Eu3N2Cl (space group P63/mmc) by r²SCAN → site moments (N) -0.24 μB
MnCu3Zn12 (space group P4/mmm) by r²SCAN → site moments (Mn) 3.50 μB
NaInNpCl6 (space group P-31c) by r2SCAN+rVV10 → site moments (Np) 2.88 μB
CeNiRu2B2 (space group Cmmm) by r²SCAN → site moments (Ce) 0.42 μB, site moments (Ru) -0.04 μB
K3NpF6 (space group P21/c) by r2SCAN+U → site moments (Np) 3.43 μB
KCdZnF6 (space group P312) by r²SCAN → site moments (Cd) 0.06 μB, site moments (Zn) 0.24 μB, site moments (F) 0.12 μB
LiTlNpBr5 (space group C2/c) by r2SCAN+rVV10 → site moments (Np) 3.76 μB
Sr5Mg4Ga4 (space group I4/m) by r²SCAN → site moments (Ga) 0.09 μB